Calculated properties

DFT (r2SCAN) predicts that a neutral vacant Ni site (Va$_{Ni}$) in WNiIr (space group P2$_{1}$/m, monoclinic) has a total magnetic moment change ΔM upon vacancy formation of 0.00 μ_B.